Computed values

Formula  Symmetry  Case  Method  Remark  Result
Ag1 Ga1 Mg2 Te4  I-42m, no. 121  (1 1 0) face, top layer Te, then 2 Mg, from the bulk band edges  HSE06  -  ionization energy 5.94 eV
bixbyite indium oxide  -  diffusion of O-site C via O vacancies, charge state 0  CCSD(T) embedded in RPA+  r2SCAN's barrier changed by -0.36 eV from the smaller supercell to the larger, so it may not be converged in the cell's size; this method missed its lab check  migration barrier (at least along [1 1 1]) 2.03 eV
Ga1 Si64  P-43m, no. 215  (1 1 1) face, top layer Ga, then 16 Si and, on the other side, top layer 16 Si, then Si  r²SCAN  -  mean surface energy 1.46 J/m²; mean tensile surface stress averaged over directions 0.7 N/m
Nb5SeSb3  I4/m, no. 87  randomly substituted solid solution  r²SCAN  -  volume 20.9 Å³ per atom
Bi10 Te3  R-3m, no. 166  (10-11) face, top layer Bi, then Te, Bi, Bi, Bi, Bi, Te, Bi, Bi and Bi  r2SCAN+rVV10  -  surface energy 0.63 J/m²
O7 Sc5  C2/m, no. 12  (0 1 0) face, top layer O7 Sc5, then O7 Sc5  r²SCAN  -  tensile surface stress averaged over directions -0.1 N/m
monoclinic hafnium oxide  P2_1/c, no. 14  N in an interstitial position (N_{i})  r²SCAN  N_i(-3) can rearrange into a lower defect; the host may rearrange around N_i(-3); N_i can rearrange into a lower defect  metastable transition level above valence band (-2/-3) 2.33 eV
Ba3 O7 Zr2  I4/mmm, no. 139  Zr self-interstitial (Zr_{i})  r2SCAN with HSE06 band edges  further charges may be stable  emission width at 300 K (hole capture at charge +3) 0.67 eV
ordered Cd0.75Zn0.25S  P-43m, no. 215  substitutional Li on the Cd site (Li_{Cd})  r2SCAN with HSE06 band edges  -  emission width at 300 K (electron capture at charge 0) 0.43 eV
HoMoB4  Pbam  Si on B's site, site 4h at 0.21 0.81 0.5, in the growth that favours it most  r2SCAN with HSE06 band edges  further charges may be stable  formation energy with Fermi level in mid gap 0.94 eV
cristobalite-like boron phosphate  -  Li in an interstitial position (Li_{i}), under the most favorable growth conditions for the defect  r2SCAN with HSE06 band edges  further charges may be stable  formation energy with Fermi level in mid gap 0.82 eV
Y7Au2Te2  Imm2  (100) surface, ending in Y7Au2Te2 over Y7Au2Te2  r²SCAN  -  tensile surface stress averaged over directions 1.0 N/m